Simulation summary

## GaAlAsSb (Cm, #8), (010) face, 10.5 Å film
PET-OMat-S (machine-learned potential) results
surface energy: 0.47 J/m2

## TaWMo (Fmm2), (010) surface, 9.2 Å film
PET-OMAD-S (machine-learned potential) results
surface energy: 3.02 J/m2

## Co₂PBr (P-6m2, #187), (11-20) face, 8.1 Å film
DFT-PBE results
surface energy: 0.49 J/m2

## PtNiZn₂ (Pmmm, #47), (110) face, 8.6 Å film
vdW-DF-cx results
remark: doubtful: it includes the strain energy of another functional's geometry
surface energy: 2.09 J/m2